Calculated properties

At the r2SCAN level, a Zn atom (bonded to 3 O; to 4 O without the defect; 2.65 Å from the defect) at an O vacancy (charge 0; the missing O was bonded to 1 In, 1 Ga and 1 Zn; nearest metals In at 1.6 Å, Ga at 1.6 Å, Zn at 2.7 Å, Zn at 3.1 Å and Ga at 3.4 Å) in amorphous InGaZnO4 (remark: not checked against measurements; a learned potential made the glass; with the core hole its sign may differ) shows an initial-state Zn 1s core-level shift (CLS) from the mean Zn binding energy in the defect-free film of 0.78 eV and a defect-induced initial-state shift in the Zn 1s binding energy of the same atom of 0.87 eV.